Calculated properties

Calculations on HfPbS3 (space group Pnma) (at a temperature of 300 K) with r2SCAN+rVV10 yield a median heat-carrier speed in the most thermally conductive direction of 1.5 km/s and a median phonon scattering time for heat-carrying modes in the direction of best heat conduction of 7.7 ps.

With r2SCAN+rVV10, we obtain for YCsSe4 (space group P4/nbm) (at a temperature of 600 K) a median heat-carrier speed in the most thermally conductive direction of 1.6 km/s and a median phonon scattering time for heat-carrying modes in the direction of best heat conduction of 4.1 ps.

Calculations on Rb2V3O8 (space group P4bm) (at 300 K) with r2SCAN+U yield a median heat-carrier speed in the most thermally conductive direction of 1.6 km/s and a median phonon scattering time for heat-carrying modes in the direction of best heat conduction of 0.59 ps.

With r2SCAN meta-GGA, we obtain for V8N (space group P42/mnm) (at 600 K) a median heat-carrier speed in the least thermally conductive direction of 2.2 km/s and a median phonon scattering time for heat-carrying modes in the direction of poorest heat conduction of 9.8 ps.

With r2SCAN meta-GGA, we obtain for PdSe2O6 (space group P21/c) (at a temperature of 300 K) a median heat-carrier speed in the most thermally conductive direction of 2.2 km/s and a median phonon scattering time for heat-carrying modes in the direction of best heat conduction of 24 ps.

Calculations on PbFCl-type LaOCl (at a temperature of 600 K) with r2SCAN meta-GGA yield a median heat-carrier speed in the most thermally conductive direction of 2.1 km/s and a median phonon scattering time for heat-carrying modes in the direction of best heat conduction of 2.4 ps.

Calculations on VCl3 (space group P-1) (at a temperature of 300 K) with r2SCAN+U+rVV10 yield a median heat-carrier speed in the least thermally conductive direction of 1.4 km/s and a median phonon scattering time for heat-carrying modes in the direction of poorest heat conduction of 14 ps.

Calculations on tetragonal Pt2Si (at a temperature of 600 K) with r2SCAN meta-GGA yield a median heat-carrier speed in the least thermally conductive direction of 1.5 km/s and a median phonon scattering time for heat-carrying modes in the direction of poorest heat conduction of 4.2 ps.

Calculations on PtLa2O4 (space group Cmce) (at a temperature of 600 K) with r2SCAN meta-GGA yield a median heat-carrier speed in the least thermally conductive direction of 2.3 km/s and a median phonon scattering time for heat-carrying modes in the direction of poorest heat conduction of 3.8 ps.

With r2SCAN meta-GGA, we obtain for Al5As3Se3 (space group Pmm2) (at a temperature of 300 K) a median heat-carrier speed in the most thermally conductive direction of 2.0 km/s and a median phonon scattering time for heat-carrying modes in the direction of best heat conduction of 31 ps.

With r2SCAN+rVV10, we obtain for ScBiSe3 (space group R3m) (at a temperature of 300 K) a median heat-carrier speed in the most thermally conductive direction of 1.4 km/s and a median phonon scattering time for heat-carrying modes in the direction of best heat conduction of 15 ps.

With r2SCAN+rVV10, we obtain for Sn2Se3 (space group Cc) (at a temperature of 300 K) a median heat-carrier speed in the most thermally conductive direction of 0.98 km/s and a median phonon scattering time for heat-carrying modes in the direction of best heat conduction of 4.1 ps.

With r2SCAN meta-GGA, we obtain for BaNdCuO2(BO3) (space group P4bm) (at 600 K) a median heat-carrier speed in the least thermally conductive direction of 2.2 km/s and a median phonon scattering time for heat-carrying modes in the direction of poorest heat conduction of 5.2 ps.

Calculations on Zn2Ba2P3 (space group C2/m) (at a temperature of 300 K) with r2SCAN+rVV10 yield a median heat-carrier speed in the most thermally conductive direction of 1.7 km/s and a median phonon scattering time for heat-carrying modes in the direction of best heat conduction of 4.8 ps.

Calculations on alumotantite (TaAlO4) (at a temperature of 300 K) with r2SCAN meta-GGA yield a median heat-carrier speed in the most thermally conductive direction of 2.8 km/s and a median phonon scattering time for heat-carrying modes in the direction of best heat conduction of 13 ps.

With r2SCAN meta-GGA, we obtain for IrAgTeO6 (space group P-31c) (at a temperature of 300 K) a median heat-carrier speed in the least thermally conductive direction of 1.1 km/s and a median phonon scattering time for heat-carrying modes in the direction of poorest heat conduction of 14 ps.

With r2SCAN+U, we obtain for BaMnO2Br (space group Cmcm) (at 300 K) a median heat-carrier speed in the most thermally conductive direction of 2.9 km/s and a median phonon scattering time for heat-carrying modes in the direction of best heat conduction of 2.1 ps.

Calculations on KGeON (space group Pca21) (at a temperature of 300 K) with r2SCAN meta-GGA yield a median heat-carrier speed in the least thermally conductive direction of 1.8 km/s and a median phonon scattering time for heat-carrying modes in the direction of poorest heat conduction of 8.1 ps.

Calculations on Mg7Si8O22(O2) (space group C2/m) (at 600 K) with r2SCAN meta-GGA yield a median heat-carrier speed in the most thermally conductive direction of 3.6 km/s and a median phonon scattering time for heat-carrying modes in the direction of best heat conduction of 0.84 ps.

With r2SCAN+rVV10, we obtain for rucklidgeite (Bi2PbTe4) (space group R-3m) (at a temperature of 300 K) a median heat-carrier speed in the most thermally conductive direction of 0.89 km/s and a median phonon scattering time for heat-carrying modes in the direction of best heat conduction of 14 ps.

Calculations on Zn2WO4 (space group C2/c) (at 300 K) with r2SCAN+U yield a median heat-carrier speed in the least thermally conductive direction of 1.7 km/s and a median phonon scattering time for heat-carrying modes in the direction of poorest heat conduction of 4.4 ps.

With r2SCAN+U+rVV10, we obtain for CrLiBr4 (space group P2/m) (at a temperature of 300 K) a median heat-carrier speed in the least thermally conductive direction of 1.2 km/s and a median phonon scattering time for heat-carrying modes in the direction of poorest heat conduction of 18 ps.

With r2SCAN meta-GGA, we obtain for Al4GaAgS8 (space group P-42m) (at a temperature of 600 K) a median heat-carrier speed in the most thermally conductive direction of 1.7 km/s and a median phonon scattering time for heat-carrying modes in the direction of best heat conduction of 2.5 ps.

Calculations on InOCl (space group Pmmn) (at a temperature of 600 K) with r2SCAN+rVV10 yield a median heat-carrier speed in the least thermally conductive direction of 1.3 km/s and a median phonon scattering time for heat-carrying modes in the direction of poorest heat conduction of 22 ps.